B$_{6}$Mg$_{3}$Ni$_{18}$Pt$_{2}$ in Fmm2, mid pair by PBEsol → shortest Pt–Pt distance 3.658 Å